When Al on Ga's site next to Al on Ga's site in wurtzite GaN (space group P63mc) is calculated with HSE06, the Eb for (Al_Ga–Al_Ga)⁰ from Al_Ga⁰ + Al_Ga⁰ (positive = bound) is -0.01 eV. When the (001) facet of Na₂Cr₂O₇ (space group P1̄, no. 2) (Na-terminated, with Na and 3 O beneath, from the bulk band edges) is calculated with r2SCAN, the ionization potential is 7.0 eV. When Va_Fe in Ti₂FePtSb₂ (space group I4̄2d, no. 122) (in the growth that favours it most) is calculated with r2SCAN with HSE06 band edges, the formation energy E_f of the defect with charge +2 for a Fermi level at the top of the valence band is -0.34 eV. When Va_O in tilasite (CaMg(AsO₄)F) (site 8f at 0.18 0.44 0.92) is calculated with r2SCAN with HSE06 band edges (remark: further charges may be stable), the trap level Et − Ev (2+/0) is 2.68 eV and the trap depth Ec − Et (2+/0) is 3.63 eV. We ran r2SCAN on a configurationally random alloy of Gd₂Si₀.₇₅Ge₀.₂₅O₅ (space group P2₁/c, no. 14) and found that its ⟨dNN(Si–O)⟩ is 1.63 Å and its ⟨dNN(Ge–O)⟩ is 1.75 Å. When the (110) facet of Cs₃AlGe₂O₇ (space group C2/c, no. 15) (terminated by a half layer of Cs₄O₂, with Ge beneath, from the bulk band edges) is calculated with HSE06, the ionization potential is 5.3 eV. When S_Si in La₄Si₂O₇S₃ (space group I4₁/amd, no. 141) (in the growth that favours it most) is calculated with r2SCAN with HSE06 band edges (remark: further charges may be stable), the formation energy E_f of the defect with charge +2 for a Fermi level at the top of the valence band is -0.23 eV and the formation energy E_f of the defect with charge 0 for a Fermi level at the top of the valence band is 2.70 eV. When the (201̄) facet of Mg(NO₃)₃ (space group Cc, no. 9) (Mg-terminated, with O beneath) is calculated with r2SCAN, the E_vac − EF is 7.9 eV. We ran r2SCAN+rVV10 with HSE06 band edges on Br on Se's site in In6Se7 (space group P21/m) (site 2e at 0.83 0.25 0.97) (remark: further charges may be stable) and found that its trap level Et − Ev (+/0) is 0.30 eV and its trap depth Ec − Et (+/0) is 0.00 eV. We ran HSE06 on the (110) surface of Tl3NbSe4 (space group I-43m) (ending in half a plane of Tl over Se, from the bulk band edges) and found that its ionization potential is 5.5 eV. When F_Se in Zn₅SeS₄ (space group I4̄m2, no. 119) is calculated with HSE06, the trap level Et − Ev (+/-) is 2.26 eV and the trap depth Ec − Et (+/-) is 0.79 eV. When the (111̄) facet of pseudowollastonite-type SrSiO₃ (terminated by a half layer of O, with SiO, a half layer of O and Sr beneath) is calculated with r2SCAN, the specific surface energy is 0.8 J/m².